Calculated properties

1. thermal ALD of Co on Co(0001) from Co(tmeda)Cl2, then B2H6, doses: 10 Pa for 2 s then 100 Pa for 10 s, with 5 s purges, tmeda: tetramethylethylenediamine: a mean-field microkinetic model on r2SCAN+rVV10//rev-vdW-DF2 (worse than guessing on published processes) (remark: this model missed its lab check; the model has no sink for the precursor's carbon, so any that stays limits growth; saturation is unsure, as dense layers rebuild the surface; self-limited growth, with solid C favoured; not yet steady) net Co growth per cycle (400 °C) 4.1 atoms/nm²